{"compound": "K2CaSnGeS4", "space_group": "Cm", "method": "DFT (r2SCAN)", "remark": "doubtful: the cell and its end members may not have kept one structure", "K2CaSn2S4–K2CaGe2S4 mixing energy (C2/m endmembers as reference) [meV atom⁻¹]": 1.928}